DFT results

crystal; functional; remark; thermal conductivity (Allen-Feldman, 300 K) [W/(m K)]; thermal diffusivity κ/(ρc) at room temperature [mm²/s]
amorphous C:H (9 at.% H, ρ = 2.375 g/cm³); r2SCAN+rVV10; "a learned potential made the glass; this method failed its lab check; its conductivities tend to be low"; 1.71; 0.926
amorphous As–Sb–P–S (50 at.% As, 9 at.% Sb, 9 at.% P and 32 at.% S); r2SCAN+rVV10; "a learned potential made the glass; this method failed its lab check; its conductivities tend to be low"; 0.164; 0.112
amorphous Ga–As–Sb–Se (14 at.% Ga, 24 at.% As, 14 at.% Sb and 48 at.% Se); r2SCAN+rVV10; "a learned potential made the glass; this method failed its lab check; its conductivities tend to be low"; 0.168; 0.120
amorphous B0.391C0.333N0.275:H (31 at.% H, ρ = 2.721 g/cm³); r2SCAN+rVV10; "a learned potential made the glass; the glass is under strong stress; this method failed its lab check; its conductivities tend to be low"; 1.72; 0.743
amorphous Ge–As–Te–S (36 at.% Ge, 28 at.% As, 26 at.% Te and 10 at.% S); r2SCAN+rVV10; "a learned potential made the glass; this method failed its lab check; its conductivities tend to be low"; 0.173; 0.123
amorphous hafnium aluminum titanium oxide (Al/(Hf+Al+Ti) = 0.3, Ti/(Hf+Al+Ti) = 0.11); r2SCAN+rVV10; "a learned potential made the glass; this method failed its lab check; its conductivities tend to be low"; 0.840; 0.335
amorphous Si89B11 at 2.244 g/cm³; r2SCAN+rVV10; "a learned potential made the glass; this method failed its lab check; its conductivities tend to be low"; 0.765; 0.451
amorphous niobium silicon oxide (Si/(Nb+Si) = 0.39); r2SCAN+rVV10; "a learned potential made the glass; the cells have voids; this method failed its lab check; its conductivities tend to be low"; 0.655; 0.363
amorphous B–C (34 at.% B and 66 at.% C, ρ = 2.006 g/cm³); r2SCAN+rVV10; "a learned potential made the glass; this method failed its lab check; its conductivities tend to be low"; 1.64; 0.882
amorphous lanthanum aluminum hafnium silicon oxide (Al/(La+Al+Hf+Si) = 0.28, Hf/(La+Al+Hf+Si) = 0.17, Si/(La+Al+Hf+Si) = 0.14); r2SCAN+rVV10; "a learned potential made the glass; this method failed its lab check; its conductivities tend to be low"; 0.722; 0.329
amorphous tantalum titanium silicon oxide (Ti/(Ta+Ti+Si) = 0.17, Si/(Ta+Ti+Si) = 0.1); r2SCAN+rVV10; "a learned potential made the glass; this method failed its lab check; its conductivities tend to be low"; 0.695; 0.313
amorphous Ge30S50Te20; r2SCAN+rVV10; "a learned potential made the glass; this method failed its lab check; its conductivities tend to be low"; 0.168; 0.132
amorphous Ge–Sb–Te–Se (32 at.% Ge, 29 at.% Sb, 29 at.% Te and 10 at.% Se); r2SCAN+rVV10; "a learned potential made the glass; this method failed its lab check; its conductivities tend to be low"; 0.163; 0.124
amorphous aluminum tantalum oxide (Ta/(Al+Ta) = 0.35); r2SCAN+rVV10; "a learned potential made the glass; this method failed its lab check; its conductivities tend to be low"; 0.841; 0.365
amorphous As16S84; r2SCAN+rVV10; "a learned potential made the glass; this method failed its lab check; its conductivities tend to be low"; 0.161; 0.120
amorphous Ge–Te (47 at.% Ge and 53 at.% Te); r2SCAN+rVV10; "a learned potential made the glass; this method failed its lab check; its conductivities tend to be low"; 0.167; 0.128
amorphous SiYON (23.8 at.% Si, 15.2 at.% Y, 42.1 at.% O and 18.9 at.% N); r2SCAN+rVV10; "a learned potential made the glass; this method failed its lab check; its conductivities tend to be low"; 0.774; 0.372
amorphous silicon zirconium tantalum oxide (Zr/(Si+Zr+Ta) = 0.31, Ta/(Si+Zr+Ta) = 0.3); r2SCAN+rVV10; "a learned potential made the glass; this method failed its lab check; its conductivities tend to be low"; 0.697; 0.342
amorphous Hf76Si24 oxide; r2SCAN+rVV10; "a learned potential made the glass; this method failed its lab check; its conductivities tend to be low"; 0.710; 0.301
amorphous SiON (41.4 at.% Si, 10 at.% O and 48.6 at.% N); r2SCAN+rVV10; "a learned potential made the glass; this method failed its lab check; its conductivities tend to be low"; 1.34; 0.661
amorphous Ge8Sb2Te11; r2SCAN+rVV10; "a learned potential made the glass; this method failed its lab check; its conductivities tend to be low"; 0.169; 0.132
amorphous Sn-doped ZnO (23 cation % Sn); r2SCAN+rVV10; "a learned potential made the glass; this method failed its lab check; its conductivities tend to be low"; 0.790; 0.296
amorphous Ge–Te–Se (15 at.% Ge, 46 at.% Te and 39 at.% Se); r2SCAN+rVV10; "a learned potential made the glass; this method failed its lab check; its conductivities tend to be low"; 0.126; 0.106
amorphous Ge–Te–S (48 at.% Ge, 37 at.% Te and 15 at.% S); r2SCAN+rVV10; "a learned potential made the glass; this method failed its lab check; its conductivities tend to be low"; 0.179; 0.128